Simulation summary

When the transition state of the gas-phase oxidative addition Rh(hfac)(CO)2 + SiH2Cl2 → RhH(SiHCl2)(hfac)(CO)2 (singlet path; hfac: hexafluoroacetylacetonate) is calculated with ωB97X-D3(BJ), the r(Si–H) for the bond being broken is 1.58 Å, the MBO(Si–H) for the breaking bond is 0.62, the d(Rh–Si) of the forming bond is 2.54 Å, the Mayer bond order (MBO) of the Rh–Si bond being formed is 0.50, the d(Rh–H) of the forming bond is 1.82 Å and the Mayer bond order (MBO) of the Rh–H bond being formed is 0.36. We ran optB88-vdW//rev-vdW-DF2 on OOH adsorbed on Ru(0001) precovered with 9.8 CO per nm² (1.02 nm² cell) (remark: the same calculation in rev-vdW-DF2 missed its lab check on clean surfaces; an adsorbed state may be short-lived) and found that its E_f (vs. H2O(g), H2(g)) is 2.45 eV. When Cd_Al substitutional defect at a 30° Shockley partial with Al core in Al1 P1 [F-43m] (Burgers vector 1/6⟨112⟩, line along ⟨110⟩, glide plane (111), core structure: glide set, with its core atoms paired along the line, one defect per 15.5 Å of line) is calculated with r²SCAN, the shortest bond length of Cd at the dislocation core in the +1 charge state is 2.44 Å, the Löwdin charge on Cd at the dislocation core in charge state +1 is 1.26 e, the distance of the lowest-energy site from the dislocation core centre, charge state +1 is 0.5 Å and the excess Voronoi volume, in the undecorated dislocation core, of the lowest-energy site for defect charge +1 is 3.0 %. We ran transition-state theory on r2SCAN+rVV10 with PBEsol's prefactor on a single Co adatom at a close-packed step of Ta(110) (remark: this method missed its lab check on barriers; functionals disagree on its spin; the slab's magnetism may be an artefact) and found that its periphery-diffusion hopping rate per path along the foot of the step at 25 °C is 53000 s⁻¹, its periphery-diffusion hopping rate per path along the foot of the step at 100 °C is 1.9e+06 s⁻¹, its periphery-diffusion hopping rate per path along the foot of the step at 250 °C is 1.1e+08 s⁻¹ and its periphery-diffusion hopping rate per path along the foot of the step at 400 °C is 1e+09 s⁻¹. We ran HSE06 on an O vacancy with added N near the SiO2/Si(001) interface (model 3) (1.8 Å into the amorphous SiO2 from interface 1) (remark: one site in one model; shallow levels aren't counted; includes a wider rearrangement of the stack; the defect moves or rebonds away from this site; its depth differs with its charge) and found that its stable charge state at the Si VBM is 1 e and its stable charge state with the Fermi level at the conduction band minimum of Si is -1 e. When zb-Al0.67Sc0.33N:Zn,Hf with Zn on 8.33% and Hf on 8.33% of cation sites (stress-free, one quasi-random Al24Sc16Hf4Zn4N48 cell) is calculated with r²SCAN (remark: not checked against measurements), the total energy relative to the wurtzite structure is 118.9 meV per formula unit. We ran LAK on r2SCAN geometries on an O atom (bonded to 2 In and 2 Zn; 3.27 Å from the defect) at interstitial H (charge -1; as H on metal; nearest metals Zn at 1.8 Å, In at 2.0 Å, In at 2.1 Å, Zn at 2.9 Å and Zn at 2.9 Å) in amorphous In-Zn mixed oxide with a molar In-to-Zn ratio of 1:2 (remark: such values missed their lab check; a learned potential made the glass; usually not the lowest form at this charge; includes a lasting rearrangement of the glass) and found that its NQCC C_Q for ¹⁷O is 1.64 MHz. We ran HSE06 on Nb incorporated on the Zr sublattice paired with an O monovacancy in monoclinic ZrO2 (charge 0, spin 1/2, on the O site with 4 Zr at a mean 2.21 Å, about C1 symmetry, nucleus: O with 1 Nb at 2.17 Å and 3 Zr at 2.19 to 2.22 Å, 2.17 Å from the atom with the most spin) and found that its oxygen-17 hyperfine interaction tensor eigenvalue closest to zero is -3.45 MHz, its principal component of A(¹⁷O) with the second-largest magnitude is 3.74 MHz, its oxygen-17 hyperfine interaction tensor eigenvalue farthest from zero is 6.26 MHz and its core-polarisation term of the isotropic ¹⁷O HFCC is 0.47 MHz. We ran LAK on r2SCAN geometries on a Zn atom (bonded to 3 O; to 4 O without the defect; 2.00 Å from the defect) at an O vacancy holding one H (charge -1; as H on metal; the missing O was bonded to 2 In and 2 Zn; nearest metals Zn at 2.0 Å, In at 2.0 Å, Zn at 2.2 Å, In at 2.4 Å and Zn at 3.1 Å) in a-In–Ga–Zn–O with cation ratio In:Ga:Zn = 5:1:6 (remark: such values missed their lab check; a learned potential made the glass; it may ionize in a larger cell; metals trap two of the electrons, and in HSE06 such forms are almost never as stable as charge +1) and found that its ⁶⁷Zn quadrupolar coupling constant C_Q is -15.0 MHz. We ran DD-RSH-CAM on Ta incorporated on the Al sublattice in Al7 B1 N8 [Cm] (an ordered alloy, on the 4b site with 4 N neighbours at a mean 1.90 Å) (remark: spin-orbit coupling matters here, and is left out; less sure for a partly filled d or f shell; a charge may not be stable; the carriers may be the host's own) and found that its transition level ε(2-/3-) measured from the VBM is 5.64 eV and its transition level ε(2-/3-) measured down from the CBM is 0.26 eV. We ran PBEsol on rutile TiO2 with 2 Al for Ti and 1 O vacancy in 8 formula units (lowest arrangement found, (101) film strained 50% of the way to the lattice of IrO2, space group P1) (remark: not checked against measurements; the film keeps a shear from its dopants' order) and found that its in-plane strain imposed via the basal lattice parameter (positive = tensile) is -0.83 % and its in-plane epitaxial strain applied through c (positive for tension) is 3.51 %. When a Hf atom (in C8H24HfN4; bonded to 4 N, and to Cl of the surface) of reacted Hf(NMe2)4 (turned into C8H24ClHfN4 (with Cl from the slab, on Ge)) on Cl/Ge(100)-(2×1) (1 ML, one Cl per dimer atom) (coverage 0.78 per nm²) is calculated with HSE06 ΔSCF on r2SCAN+rVV10 geometries (remark: its lab check passed, but had no case like this; its calibration, in a metal, may not carry over; other products may be lower; less sure for a transition metal in a compound), the Hf 4f7/2 BE (vs. E_vac of the adsorbate-free surface, one-point calibration to experiment) is 20.64 eV.